DFT results

triclinic H2ZnSO5 (P-1), -3.6% (100) biaxial strain
functional: DFT-LDA
conduction-band effective mass: 0.50 m0